Relaxed structures from a DFT study of Hf on In's site near the interface of amorphous HfO2 on amorphous In2O3

They can include metastable forms and reference structures, such as a clean host or a free molecule. Learned potentials proposed many of the starting structures, and made any amorphous part.

A periodic cell (Hf41In51O158, charge +1), relaxed in r2SCAN:
250
Lattice="11 0 0 0 11 0 0 0 26.2338" pbc="T T T"
Hf 7.72 8.134 0.194
Hf 5.574 5.484 0.285
O 9.526 7.168 0.271
O 5.828 9.482 0.256
O 10.951 4.576 0.391
In 1.793 5.673 0.522
O 3.877 6.44 0.503
O 1.036 0.847 0.569
In 9.82 0.234 0.656
O 7.708 0.89 0.755
O 2.686 3.678 0.984
O 2.763 9.685 1.111
In 4.286 8.294 1.348
In 5.696 0.36 1.384
In 0.721 2.912 1.398
O 3.752 1.286 1.587
O 6.471 7.188 1.587
O 8.657 9.372 1.633
O 9.868 2.004 1.919
In 10.733 8.326 1.854
In 7.885 2.88 2.022
O 1.508 7.219 2.033
O 5.568 4.617 2.072
In 2.09 0.165 2.443
O 6.069 2.029 2.647
In 4.175 3.089 2.671
O 0.942 4.731 2.883
O 0.188 10.168 3.034
O 8.162 4.711 3.147
O 5.585 10.201 3.232
O 1.311 1.957 3.296
In 7.474 9.271 3.291
In 6.303 6.052 3.428
O 4.286 7.48 3.361
In 10.106 5.374 3.57
In 2.355 6.442 3.733
O 10.012 7.478 3.695
In 10.242 1.498 3.964
O 8.206 2.025 4.092
O 3.477 4.543 4.127
O 7.109 7.656 4.433
O 2.649 10.589 4.505
In 6.298 0.984 4.594
O 4.304 2.041 4.646
In 1.568 3.608 4.621
In 4.221 9.076 4.804
O 10.39 3.485 4.872
O 7.876 10.47 4.934
In 0.756 9.594 5
O 2.229 8.062 5.197
In 8.114 3.758 5.302
O 6.304 5.112 5.386
O 1.282 5.612 5.513
In 8.885 7.592 5.562
O 10.698 0.491 5.707
O 9.176 5.57 5.658
In 4.738 3.749 5.817
In 3.18 0.901 6.138
O 5.066 10.722 6.139
O 6.651 2.483 6.22
O 1.818 2.59 6.421
O 10.329 8.899 6.444
O 4.573 7.96 6.623
In 8.971 10.578 6.663
In 10.76 4.88 6.84
In 2.598 6.756 6.907
O 7.557 7.946 7.14
O 4.112 5.239 7.209
In 5.957 6.388 7.179
O 4.182 2.374 7.483
In 0.315 1.647 7.56
O 1.868 10.949 7.641
O 9.799 3.178 7.663
In 5.672 9.429 7.84
In 6.018 1.495 7.947
O 1.488 5.038 8.113
O 7.386 10.844 8.073
O 10.098 0.144 8.405
O 1.554 7.732 8.406
O 9.822 6.04 8.464
In 0.42 9.432 8.547
In 2.94 3.674 8.552
O 7.194 5.217 8.609
O 4.698 -0.001 9.039
In 8.189 7.283 9.051
O 5.934 7.761 9.084
O 1.498 2.198 9.386
In 9.012 4.032 9.427
In 2.687 0.406 9.639
In 0.624 6.223 9.568
O 9.634 8.83 9.624
O 6.484 2.359 9.757
In 8.611 10.931 9.976
O 4.042 4.346 10.121
In 6.063 4.422 10.2
O 1.41 9.969 10.427
O 9.377 1.964 10.604
O 10.682 4.619 10.572
O 6.697 10.073 10.884
In 5.52 0.862 10.964
In 5.681 8.033 11.143
In 0.391 2.735 11.165
O 3.597 7.407 11.206
O 7.942 7.396 11.16
O 7.919 4.357 11.299
O 3.535 1.181 11.426
O 0.618 7.105 11.442
O 5.785 5.924 11.697
In 9.787 8.258 11.714
O 1.946 4.21 11.947
In 2.082 8.615 11.866
In 3.729 5.412 11.979
O 9.168 10.331 11.955
In 8.324 2.644 12.431
O 6.806 1.224 12.517
In 7.668 5.972 12.73
O 0.805 1.351 12.823
In 0.233 5.392 12.786
O 10.264 3.572 13.015
In 2.975 2.437 13.081
O 4.621 3.685 13.113
O 5.897 8.649 13.169
In 7.218 10.275 13.158
O 9.555 6.832 13.334
O 0.292 9.068 13.269
Hf 10.411 10.898 13.449
O 3.204 9.056 13.553
O 9.235 1.446 14.032
O 3.992 6.085 14.14
O 7.29 3.487 14.213
O 1.649 3.752 14.434
O 8.959 9.518 14.534
O 3.602 1.061 14.606
O 6.715 6.039 14.572
O 0.814 6.339 14.624
Hf 0.125 2.569 14.691
Hf 4.602 8.083 14.721
Hf 5.466 4.303 14.811
In 2.289 10.418 14.818
O 6.891 0.309 15.13
Hf 10.519 7.939 15.079
O 0.445 0.406 15.204
Hf 2.466 5.48 15.509
Hf 7.936 2.16 15.641
O 9.693 3.543 15.712
O 1.259 8.751 15.681
O 6.352 8.46 15.765
O 3.671 3.875 15.958
O 3.936 9.729 16.043
Hf 4.934 0.618 16.167
O 9.243 6.476 16.216
O 5.921 2.577 16.254
O 3.412 7.161 16.334
Hf 7.196 6.807 16.465
Hf 8.083 10.019 16.454
O 9.144 0.77 16.606
O 0.905 2.359 16.668
O 5.753 5.352 16.726
O 10.02 9.215 16.833
Hf 9.405 4.693 17.308
O 1.751 5.03 17.349
Hf 2.299 8.472 17.386
Hf 0.094 0.714 17.458
O 8.043 3.188 17.51
O 6.276 10.709 17.467
O 3.666 1.136 17.614
Hf 2.6 3.098 17.636
O 7.835 8.33 17.782
O 1.538 10.361 17.852
Hf 6.259 3.965 18.018
O 0.689 7.446 18.113
O 7.694 5.588 18.261
O 4.425 3.389 18.562
O 10.629 4.424 18.792
Hf 9.931 8.577 18.794
O 8.521 10.339 18.797
O 1.508 1.615 18.994
O 10.077 1.551 19.05
Hf 6.592 9.657 19.11
O 3.193 9.01 19.192
Hf 2.945 0.12 19.368
Hf 1.23 5.793 19.36
O 5.85 7.821 19.377
O 2.149 3.858 19.618
O 3.171 6.237 19.555
O 9.089 7.158 19.9
O 4.983 10.699 19.901
Hf 0.257 2.895 20.14
O 6.148 4.448 20.085
Hf 7.164 6.382 20.212
O 10.539 9.87 20.214
Hf 8.95 0.57 20.426
Hf 4.107 3.639 20.524
Hf 4.044 7.636 20.506
O 7.221 1.773 20.591
O 0.538 7.38 20.635
O 3.687 1.672 20.786
O 7.21 10.22 21.041
O 0.31 4.875 21.182
O 1.956 10.713 21.213
O 8.446 5.107 21.291
O 9.595 2.455 21.355
Hf 5.635 0.752 21.526
O 5.494 6.615 21.508
Hf 0.869 9.062 21.709
Hf 7.471 3.46 21.832
Hf 9.928 6.496 21.827
O 1.105 2.43 21.994
O 3.21 4.699 21.975
O 7.811 7.573 21.976
O 2.809 8.029 22.044
O 5.39 2.828 22.147
O 9.35 0.084 22.367
O 10.03 8.492 22.618
O 4.275 10.899 22.726
Hf 2.487 1.031 22.814
Hf 8.06 9.528 22.869
Hf 1.338 4.413 23.016
O 6.481 4.753 23.203
O 0.664 6.429 23.202
Hf 10.246 1.746 23.293
Hf 6.508 6.778 23.367
O 6.803 0.299 23.512
O 8.233 2.766 23.528
Hf 4.46 4.372 23.605
O 6.172 8.808 23.635
O 0.831 0.566 23.836
O 3.001 2.801 23.802
O 1.173 9.013 23.802
O 9.222 6.258 23.882
O 10.777 3.616 24.002
O 4.587 6.405 23.984
Hf 2.642 7.289 24.004
O 2.509 5.207 24.507
Hf 5.042 10.286 24.531
Hf 10.482 7.851 24.667
O 8.594 8.989 24.778
O 3.151 0.412 24.861
O 3.534 8.892 24.927
O 9.362 1.091 25.03
Hf 7.435 1.742 25.096
In 9.386 4.698 25.276
O 6.925 6.535 25.399
O 4.973 3.86 25.505
Hf 1.774 10.085 25.532
O 5.483 1.119 25.571
O 1.28 7.36 25.592
In 3.526 2.236 25.863
O 7.822 3.593 26.182
O 10.877 9.498 26.221

A periodic cell (Hf41In51O158, charge +1), relaxed in r2SCAN:
250
Lattice="11 0 0 0 11 0 0 0 26.2338" pbc="T T T"
O 10.882 9.498 0.02
Hf 7.712 8.147 0.224
O 5.823 9.485 0.25
Hf 5.52 5.524 0.31
O 9.51 7.16 0.274
O 10.961 4.583 0.436
O 3.835 6.492 0.535
In 9.822 0.242 0.609
O 1.067 0.847 0.555
O 7.727 0.872 0.724
In 1.761 5.726 0.68
O 2.71 3.703 0.991
O 2.789 9.711 1.107
In 5.728 0.368 1.377
In 0.764 2.905 1.39
In 4.304 8.324 1.429
O 3.784 1.301 1.588
O 6.473 7.223 1.642
O 8.67 9.364 1.665
O 9.908 1.989 1.861
In 10.725 8.388 1.926
In 7.942 2.888 2.027
O 5.559 4.655 2.09
O 1.518 7.337 2.127
In 2.134 0.179 2.45
O 6.104 2.06 2.606
In 4.185 3.108 2.689
O 1.043 4.838 2.885
O 8.234 4.73 3.084
O 0.21 10.235 3.115
O 5.648 10.201 3.217
O 1.385 1.995 3.277
In 7.507 9.21 3.342
In 6.47 5.984 3.446
O 4.265 7.533 3.412
In 10.155 5.373 3.589
O 9.988 7.481 3.719
In 2.366 6.499 3.833
In 10.303 1.422 3.887
O 8.268 1.991 4.051
O 3.503 4.555 4.183
In 6.365 0.984 4.528
O 7.145 7.613 4.514
O 2.725 10.592 4.482
O 4.372 2.047 4.627
O 10.427 3.449 4.682
In 1.565 3.655 4.657
In 4.277 9.082 4.861
O 7.928 10.448 4.95
In 0.854 9.664 5.101
O 2.277 8.093 5.337
In 8.33 3.632 5.432
O 6.424 5.063 5.407
O 1.286 5.629 5.596
In 8.967 7.564 5.63
O 10.727 0.517 5.701
O 9.27 5.534 5.699
In 4.809 3.767 5.801
In 3.236 0.925 6.098
O 5.159 10.742 6.13
O 6.725 2.45 6.157
O 1.857 2.606 6.432
O 10.397 8.913 6.484
O 4.674 7.95 6.654
In 9.024 10.581 6.673
In 2.658 6.766 7.038
In 10.779 5.022 7.072
In 6.076 6.368 7.133
O 7.64 7.937 7.206
O 4.219 5.234 7.269
O 4.25 2.371 7.442
O 9.687 3.149 7.401
In 0.353 1.62 7.521
O 1.915 10.909 7.519
In 6.054 1.38 7.771
In 5.807 9.351 7.85
O 7.457 10.8 8.101
O 1.606 5.072 8.171
O 10.173 0.11 8.409
O 10.135 6.553 8.395
In 2.995 3.633 8.526
O 7.329 5.201 8.592
O 1.74 7.728 8.639
In 0.348 9.245 8.583
O 4.755 10.962 8.916
In 8.296 7.22 9.138
O 6.023 7.678 9.125
O 1.554 2.165 9.342
In 8.731 3.517 9.298
In 2.695 0.328 9.495
O 6.674 2.433 9.499
In 0.75 6.084 9.792
O 9.578 8.927 9.817
O 10.501 4.347 9.953
In 6.057 4.506 10.136
In 8.692 10.849 10.058
O 4.078 4.09 10.223
O 1.38 9.999 10.379
O 9.332 1.824 10.61
In 5.629 0.893 10.69
O 6.704 10.059 10.855
In 0.404 2.882 11.086
O 3.633 7.365 11.147
In 5.709 7.967 11.162
O 3.666 0.952 11.267
O 7.863 4.297 11.262
O 7.943 7.356 11.256
O 1.676 4.836 11.514
O 0.475 7.255 11.52
O 5.762 5.869 11.744
In 2.109 8.6 11.686
In 9.7 8.348 11.93
In 3.684 5.387 11.968
O 8.97 10.373 12.31
O 6.616 1.347 12.427
In 8.294 2.616 12.373
O 1.144 1.785 12.743
In 7.704 5.857 12.753
In 3.197 2.099 12.914
O 10.227 3.707 12.854
In 0.261 5.532 12.985
O 4.44 3.677 13.129
In 6.91 10.374 13.066
O 5.767 8.668 13.179
O 9.533 6.781 13.464
O 3.055 8.923 13.5
O 0.053 9.17 13.531
O 9.263 1.604 13.938
Hf 9.861 10.691 14.146
O 7.213 3.456 14.173
O 4.013 6.059 14.186
O 1.513 4.09 14.289
O 3.648 0.895 14.536
Hf 0.194 2.65 14.499
O 6.738 5.978 14.594
Hf 4.511 8.07 14.744
In 2.175 10.343 14.672
Hf 5.398 4.287 14.807
O 0.842 6.482 14.789
O 8.699 9.17 14.791
O 6.88 0.276 15.087
O 0.499 0.522 15.067
Hf 10.482 7.874 15.266
Hf 7.92 2.183 15.583
Hf 2.462 5.487 15.554
O 9.685 3.523 15.663
O 1.194 8.859 15.788
O 3.593 3.812 15.926
O 6.201 8.385 15.851
O 3.823 9.716 16.024
Hf 4.865 0.588 16.174
O 5.886 2.543 16.224
O 9.193 0.619 16.308
O 9.219 6.428 16.304
O 3.372 7.175 16.365
O 0.943 2.396 16.55
Hf 7.141 6.755 16.471
Hf 7.94 9.94 16.567
O 5.697 5.288 16.722
O 9.993 9.265 16.929
Hf 9.382 4.628 17.292
Hf 0.122 0.757 17.393
O 1.752 5.032 17.386
Hf 2.304 8.527 17.401
O 8.021 3.104 17.474
O 6.17 10.659 17.471
O 3.622 1.123 17.605
Hf 2.566 3.102 17.646
O 7.784 8.275 17.819
O 1.482 10.393 17.94
Hf 6.238 3.909 18.022
O 0.67 7.457 18.101
O 7.65 5.518 18.256
O 4.399 3.369 18.563
O 10.617 4.408 18.774
Hf 9.95 8.567 18.849
O 8.412 10.38 18.759
O 1.481 1.667 18.943
O 10.052 1.534 18.96
O 3.19 9.039 19.225
Hf 6.512 9.658 19.173
Hf 2.91 0.141 19.407
Hf 1.202 5.807 19.363
O 5.804 7.821 19.413
O 2.129 3.875 19.64
O 3.132 6.261 19.568
O 9.055 7.136 19.901
O 4.953 10.744 19.923
Hf 0.233 2.905 20.125
O 6.111 4.441 20.083
Hf 7.132 6.372 20.213
O 10.452 9.897 20.252
Hf 8.927 0.569 20.395
Hf 4.076 3.643 20.533
O 7.189 1.779 20.58
O 0.48 7.436 20.615
Hf 4.005 7.633 20.551
O 3.628 1.687 20.814
O 7.186 10.218 21.052
O 0.279 4.9 21.167
O 1.899 10.729 21.213
O 9.583 2.441 21.298
O 8.413 5.108 21.298
O 5.471 6.612 21.529
Hf 5.626 0.765 21.57
Hf 7.429 3.466 21.83
Hf 9.888 6.51 21.841
Hf 0.836 9.079 21.756
O 1.077 2.454 21.99
O 3.193 4.714 21.972
O 7.793 7.575 21.979
O 2.756 8.033 22.071
O 5.363 2.827 22.154
O 9.31 0.106 22.354
O 10.001 8.506 22.642
O 4.239 10.889 22.722
Hf 2.474 1.055 22.822
Hf 8.045 9.539 22.883
Hf 1.313 4.434 23.018
O 6.457 4.756 23.208
O 0.627 6.44 23.202
Hf 10.229 1.761 23.264
Hf 6.508 6.778 23.391
O 6.768 0.307 23.488
O 8.218 2.743 23.486
Hf 4.428 4.398 23.62
O 6.16 8.813 23.634
O 0.811 0.569 23.814
O 2.986 2.814 23.81
O 1.142 9.008 23.843
O 9.178 6.271 23.893
O 10.747 3.636 23.999
O 4.58 6.425 24.014
Hf 2.615 7.287 24.049
O 2.503 5.213 24.483
Hf 5.027 10.286 24.539
Hf 10.46 7.856 24.701
O 8.579 9.011 24.801
O 3.145 0.436 24.858
O 3.512 8.91 24.923
O 9.357 1.093 24.994
Hf 7.436 1.766 25.096
In 9.405 4.737 25.319
O 6.892 6.554 25.434
O 4.972 3.89 25.516
O 5.488 1.129 25.561
O 1.25 7.32 25.623
Hf 1.781 10.109 25.552
In 3.544 2.251 25.875
O 7.86 3.574 26.168

A periodic cell (Hf41In51O158, net moment 1 μB), relaxed in r2SCAN:
250
Lattice="11 0 0 0 11 0 0 0 26.2338" pbc="T T T"
Hf 7.716 8.133 0.2
O 5.831 9.478 0.239
Hf 5.565 5.495 0.287
O 9.523 7.157 0.259
O 10.959 4.576 0.382
In 1.792 5.679 0.545
O 3.871 6.457 0.491
O 1.036 0.844 0.562
In 9.823 0.233 0.663
O 7.71 0.881 0.75
O 2.686 3.681 0.978
O 2.765 9.689 1.101
In 5.698 0.358 1.384
In 0.722 2.915 1.402
In 4.29 8.301 1.37
O 3.752 1.287 1.581
O 6.464 7.182 1.576
O 8.658 9.364 1.626
O 9.865 2.008 1.912
In 10.734 8.329 1.861
In 7.885 2.892 2.031
O 1.516 7.232 2.038
O 5.564 4.62 2.066
In 2.092 0.165 2.446
O 6.07 2.03 2.637
In 4.176 3.088 2.676
O 0.944 4.737 2.876
O 0.182 10.175 3.022
O 8.16 4.725 3.14
O 5.58 10.188 3.21
O 1.31 1.961 3.289
In 7.482 9.284 3.299
In 6.3 6.053 3.434
O 4.292 7.471 3.366
In 10.106 5.377 3.58
In 2.355 6.446 3.744
O 10.017 7.483 3.696
In 10.237 1.502 3.966
O 8.203 2.041 4.089
O 3.478 4.543 4.127
O 7.114 7.66 4.428
O 2.648 10.591 4.497
In 6.297 0.99 4.599
O 4.309 2.039 4.645
In 1.57 3.61 4.622
In 4.22 9.074 4.81
O 10.393 3.49 4.867
O 7.875 10.49 4.933
In 0.752 9.599 5
O 2.228 8.067 5.2
In 8.115 3.761 5.32
O 6.304 5.112 5.388
O 1.282 5.613 5.516
In 8.885 7.598 5.568
O 10.697 0.494 5.707
O 9.178 5.576 5.663
In 4.738 3.747 5.824
In 3.181 0.897 6.141
O 5.064 10.715 6.135
O 6.652 2.485 6.228
O 1.823 2.593 6.423
O 10.33 8.903 6.456
O 4.567 7.954 6.631
In 8.968 10.582 6.67
In 10.761 4.886 6.847
In 2.6 6.762 6.916
O 7.548 7.95 7.143
O 4.109 5.232 7.221
In 5.955 6.385 7.183
O 4.185 2.367 7.49
In 0.315 1.653 7.56
O 1.868 10.953 7.647
O 9.795 3.185 7.666
In 5.667 9.428 7.844
In 6.024 1.498 7.96
O 1.485 5.041 8.124
O 7.385 10.841 8.091
O 10.1 0.152 8.412
O 1.563 7.739 8.424
O 9.82 6.047 8.475
In 0.42 9.436 8.543
In 2.943 3.676 8.551
O 7.197 5.218 8.62
In 8.184 7.292 9.054
O 5.934 7.761 9.095
O 4.697 10.998 9.055
O 1.497 2.205 9.395
In 9.011 4.045 9.43
In 2.684 0.41 9.642
In 0.623 6.232 9.575
O 9.632 8.835 9.633
O 6.483 2.361 9.777
In 8.613 10.934 9.978
O 4.039 4.341 10.134
In 6.062 4.425 10.206
O 1.397 9.981 10.439
O 9.378 1.967 10.62
O 10.68 4.629 10.59
O 6.687 10.069 10.915
In 5.513 0.862 10.973
In 0.387 2.735 11.166
O 3.595 7.407 11.221
O 7.938 7.401 11.173
In 5.677 8.035 11.152
O 7.919 4.362 11.316
O 3.526 1.174 11.446
O 0.619 7.111 11.456
O 5.78 5.924 11.711
In 9.787 8.261 11.714
In 2.082 8.624 11.861
O 1.943 4.205 11.966
In 3.724 5.41 11.981
O 9.162 10.333 11.965
In 8.317 2.643 12.434
O 6.794 1.23 12.535
In 7.666 5.977 12.736
O 0.796 1.352 12.839
In 0.225 5.394 12.784
O 10.26 3.574 13.031
In 2.971 2.436 13.083
O 4.616 3.684 13.129
O 5.892 8.64 13.19
In 7.208 10.273 13.156
O 9.554 6.839 13.346
O 0.287 9.073 13.289
Hf 10.403 10.901 13.452
O 3.196 9.054 13.563
O 9.227 1.446 14.044
O 7.285 3.489 14.227
O 3.992 6.082 14.153
O 1.648 3.748 14.452
O 8.947 9.516 14.547
O 3.594 1.061 14.62
O 6.719 6.038 14.584
O 0.81 6.337 14.632
Hf 0.121 2.569 14.695
Hf 4.595 8.081 14.727
Hf 5.463 4.305 14.818
In 2.279 10.417 14.82
O 6.883 0.308 15.141
Hf 10.518 7.939 15.08
O 0.437 0.404 15.216
Hf 2.461 5.477 15.513
Hf 7.929 2.159 15.646
O 9.689 3.541 15.723
O 1.257 8.748 15.69
O 6.336 8.456 15.786
O 3.669 3.876 15.972
O 3.925 9.728 16.053
Hf 4.928 0.615 16.171
O 9.241 6.478 16.226
O 5.915 2.575 16.264
O 3.406 7.156 16.346
Hf 7.191 6.806 16.472
Hf 8.08 10.02 16.459
O 9.136 0.771 16.615
O 0.901 2.356 16.679
O 5.746 5.354 16.736
O 10.024 9.228 16.842
Hf 9.4 4.693 17.312
O 1.744 5.027 17.354
Hf 2.299 8.47 17.391
Hf 0.089 0.707 17.46
O 8.038 3.188 17.517
O 6.27 10.707 17.475
O 3.664 1.135 17.623
Hf 2.596 3.097 17.639
O 7.84 8.331 17.786
O 1.537 10.36 17.86
Hf 6.253 3.963 18.023
O 0.685 7.445 18.117
O 7.689 5.587 18.266
O 4.422 3.384 18.568
O 10.625 4.423 18.796
Hf 9.929 8.578 18.796
O 8.517 10.341 18.802
O 1.506 1.612 19.002
O 10.075 1.551 19.053
Hf 6.59 9.655 19.113
O 3.192 9.01 19.197
Hf 2.943 0.119 19.373
Hf 1.226 5.792 19.362
O 5.847 7.818 19.374
O 2.147 3.858 19.619
O 3.165 6.242 19.551
O 9.088 7.155 19.9
O 4.982 10.694 19.909
Hf 0.255 2.893 20.142
O 6.145 4.446 20.088
Hf 7.162 6.38 20.215
O 10.537 9.869 20.215
Hf 8.948 0.57 20.428
Hf 4.106 3.631 20.529
Hf 4.042 7.635 20.509
O 7.219 1.772 20.59
O 0.537 7.379 20.637
O 3.683 1.668 20.791
O 7.21 10.218 21.042
O 0.309 4.875 21.182
O 1.953 10.71 21.216
O 8.446 5.103 21.288
O 9.593 2.455 21.354
Hf 5.638 0.747 21.535
O 5.493 6.616 21.507
Hf 0.868 9.06 21.713
Hf 7.469 3.458 21.832
Hf 9.926 6.494 21.829
O 1.104 2.431 21.993
O 3.209 4.699 21.97
O 7.81 7.571 21.973
O 2.805 8.025 22.045
O 5.389 2.822 22.148
O 9.349 0.084 22.367
O 10.028 8.492 22.616
O 4.27 10.896 22.724
Hf 2.486 1.031 22.816
Hf 8.057 9.528 22.871
Hf 1.336 4.413 23.018
O 6.478 4.755 23.194
O 0.66 6.427 23.202
Hf 10.241 1.748 23.296
Hf 6.511 6.778 23.369
O 6.799 0.296 23.505
O 8.226 2.756 23.522
Hf 4.457 4.375 23.606
O 6.165 8.807 23.621
O 0.828 0.567 23.833
O 2.999 2.803 23.8
O 1.17 9.012 23.802
O 9.215 6.257 23.874
O 10.768 3.621 23.996
O 4.588 6.408 23.98
Hf 2.64 7.288 24.01
O 2.513 5.206 24.499
Hf 5.04 10.283 24.534
Hf 10.479 7.852 24.67
O 8.585 8.983 24.774
O 3.15 0.416 24.856
O 3.53 8.896 24.916
O 9.362 1.087 25.028
Hf 7.436 1.745 25.105
In 9.386 4.714 25.288
O 6.926 6.529 25.394
O 4.976 3.864 25.5
Hf 1.772 10.09 25.535
O 5.484 1.119 25.565
O 1.276 7.352 25.591
In 3.529 2.239 25.866
O 7.829 3.587 26.176
O 10.873 9.493 26.211

A periodic cell (Hf41In51O158, net moment 1 μB), relaxed in r2SCAN:
250
Lattice="11 0 0 0 11 0 0 0 26.2338" pbc="T T T"
Hf 7.713 8.14 0.201
Hf 5.609 5.47 0.294
O 9.519 7.163 0.264
O 5.824 9.482 0.259
O 10.959 4.582 0.393
In 1.808 5.674 0.513
O 3.904 6.428 0.49
O 1.034 0.843 0.576
In 9.816 0.24 0.665
O 7.703 0.898 0.758
O 2.686 3.68 0.983
O 2.763 9.682 1.115
In 4.285 8.284 1.348
In 5.695 0.357 1.4
In 0.722 2.917 1.409
O 3.748 1.286 1.596
O 6.487 7.167 1.579
O 8.661 9.374 1.63
O 9.866 2.012 1.922
In 10.741 8.326 1.861
In 7.884 2.893 2.035
O 1.521 7.212 2.024
O 5.588 4.605 2.078
In 2.093 0.162 2.457
O 6.074 2.024 2.656
In 4.187 3.084 2.678
O 0.95 4.719 2.885
O 0.186 10.169 3.037
O 8.173 4.722 3.152
O 5.592 10.193 3.233
O 1.305 1.951 3.3
In 7.494 9.285 3.306
In 6.3 6.059 3.436
O 4.302 7.472 3.358
In 10.118 5.375 3.574
In 2.368 6.438 3.73
O 10.037 7.479 3.704
In 10.24 1.493 3.975
O 8.213 2.041 4.091
O 3.494 4.539 4.121
O 7.131 7.656 4.428
O 2.649 10.591 4.512
In 6.306 0.981 4.607
In 1.597 3.593 4.619
O 4.308 2.032 4.652
In 4.228 9.078 4.805
O 10.413 3.482 4.897
O 7.901 10.493 4.933
In 0.755 9.594 5.011
O 2.232 8.064 5.188
In 8.114 3.765 5.305
O 6.31 5.11 5.388
O 1.309 5.61 5.5
In 8.9 7.591 5.572
O 10.698 0.491 5.725
O 9.189 5.567 5.67
In 4.758 3.732 5.823
O 5.076 10.708 6.141
In 3.196 0.887 6.157
O 6.672 2.474 6.236
O 1.835 2.594 6.44
O 10.335 8.9 6.477
O 4.559 7.951 6.629
In 8.964 10.577 6.691
In 10.8 4.854 6.801
In 2.602 6.773 6.907
O 7.54 7.941 7.129
O 4.102 5.223 7.199
In 5.939 6.377 7.179
O 4.218 2.352 7.492
In 0.316 1.627 7.564
O 9.813 3.182 7.697
O 1.86 10.937 7.658
In 5.653 9.396 7.871
In 6.047 1.448 7.955
O 1.495 5.051 8.101
O 7.38 10.777 8.1
O 9.838 6.119 8.425
O 1.586 7.758 8.44
O 10.068 0.154 8.451
In 2.95 3.668 8.512
O 7.165 5.187 8.596
In 0.415 9.444 8.557
In 8.162 7.332 9.037
O 4.675 10.961 9.025
O 5.924 7.69 9.088
In 9.001 4.273 9.287
O 1.523 2.198 9.36
In 0.652 6.226 9.56
In 2.685 0.397 9.653
O 9.639 8.811 9.672
O 6.569 2.229 9.796
O 4.066 4.295 10.098
In 8.591 10.735 10.065
In 6.081 4.29 10.193
O 10.671 4.578 10.492
O 1.357 10.003 10.489
O 6.664 9.919 10.804
In 5.545 0.711 10.961
In 0.449 2.762 11.119
O 7.983 7.214 11.143
O 9.771 1.29 11.19
O 7.983 4.177 11.212
In 5.73 7.932 11.181
O 3.632 7.375 11.258
O 3.588 1.144 11.412
O 0.643 7.056 11.448
O 5.839 5.802 11.708
In 9.783 8.133 11.745
O 1.967 4.239 11.895
In 2.078 8.587 11.856
In 3.761 5.37 11.959
O 8.965 10.036 12.159
In 8.334 2.499 12.397
O 6.827 1.065 12.52
In 7.746 5.758 12.72
O 1.034 1.482 12.754
In 0.307 5.32 12.808
Hf 10.517 0.093 13.006
O 10.258 3.537 12.969
In 3.019 2.387 13.07
O 4.62 3.662 13.115
O 5.841 8.601 13.214
O 0.199 9.143 13.202
O 9.601 6.697 13.328
In 7.209 10.153 13.34
O 3.12 9.058 13.567
O 9.277 1.372 13.997
O 7.302 3.483 14.103
O 4.051 6.039 14.175
O 1.615 3.789 14.411
O 0.902 6.391 14.534
O 3.616 1.038 14.615
O 6.854 5.992 14.573
Hf 0.129 2.538 14.682
Hf 4.505 8.061 14.744
Hf 5.472 4.326 14.797
In 2.206 10.434 14.806
O 0.386 0.403 14.947
O 8.757 9.108 14.866
Hf 10.488 7.881 14.98
O 6.923 0.314 15.179
Hf 2.454 5.453 15.505
Hf 7.936 2.201 15.592
O 9.703 3.563 15.679
O 1.125 8.777 15.702
O 6.105 8.361 15.903
O 3.662 3.862 15.952
O 3.832 9.749 16.062
Hf 4.914 0.611 16.172
O 5.924 2.61 16.198
O 9.364 6.509 16.24
O 3.31 7.164 16.317
Hf 7.234 6.865 16.413
O 9.142 0.913 16.609
O 0.941 2.257 16.609
Hf 8.164 10.116 16.569
O 5.752 5.407 16.686
O 10.166 9.686 17.154
Hf 9.416 4.715 17.282
O 1.696 5.005 17.329
Hf 2.267 8.527 17.354
Hf 0.041 0.656 17.503
O 8.016 3.244 17.455
O 6.237 10.68 17.47
O 3.707 1.18 17.639
Hf 2.577 3.076 17.624
O 7.965 8.376 17.741
O 1.646 10.437 17.812
Hf 6.24 4.023 17.981
O 0.671 7.472 18.12
O 7.695 5.636 18.223
O 4.404 3.456 18.538
O 10.605 4.424 18.794
Hf 9.988 8.602 18.862
O 8.41 10.425 18.882
O 1.492 1.623 19.006
O 10.066 1.547 19.083
Hf 6.549 9.678 19.134
O 3.177 9.009 19.189
Hf 1.211 5.801 19.344
O 5.857 7.819 19.345
Hf 2.939 0.135 19.366
O 2.127 3.865 19.607
O 3.154 6.223 19.56
O 9.059 7.18 19.928
O 4.96 10.715 19.918
Hf 0.245 2.907 20.144
O 6.151 4.47 20.06
Hf 7.161 6.394 20.196
O 10.532 9.919 20.253
Hf 8.906 0.612 20.466
Hf 4.094 3.671 20.504
Hf 4.03 7.639 20.484
O 7.194 1.807 20.618
O 0.501 7.427 20.608
O 3.686 1.706 20.777
O 7.147 10.244 21.098
O 0.302 4.908 21.17
O 1.958 10.731 21.219
O 8.433 5.13 21.304
O 9.576 2.493 21.37
Hf 5.61 0.781 21.542
O 5.487 6.634 21.488
Hf 0.872 9.083 21.725
Hf 9.91 6.525 21.83
Hf 7.454 3.492 21.85
O 1.092 2.456 21.997
O 3.192 4.711 21.968
O 7.796 7.6 21.996
O 2.801 8.045 22.025
O 5.37 2.867 22.151
O 9.318 0.116 22.399
O 10.023 8.52 22.626
O 4.261 10.929 22.742
Hf 2.468 1.054 22.823
Hf 8.04 9.55 22.888
Hf 1.325 4.44 23.007
O 6.466 4.783 23.208
O 0.679 6.466 23.174
Hf 10.229 1.78 23.308
Hf 6.474 6.808 23.357
O 8.211 2.787 23.542
O 6.787 0.326 23.552
Hf 4.444 4.387 23.6
O 6.154 8.833 23.649
O 0.812 0.592 23.835
O 2.991 2.816 23.806
O 1.175 9.038 23.806
O 9.245 6.277 23.887
O 4.555 6.43 23.943
O 10.761 3.654 23.998
Hf 2.63 7.307 23.994
O 2.495 5.222 24.503
Hf 5.03 10.307 24.549
Hf 10.475 7.874 24.671
O 8.588 9.009 24.791
O 3.134 0.428 24.869
O 3.527 8.905 24.928
O 9.358 1.134 25.052
Hf 7.42 1.763 25.113
In 9.382 4.736 25.303
O 6.915 6.553 25.38
O 4.971 3.871 25.492
O 5.468 1.135 25.596
O 1.274 7.368 25.587
Hf 1.772 10.093 25.552
In 3.525 2.247 25.872
O 7.798 3.634 26.197
O 10.871 9.502 26.221
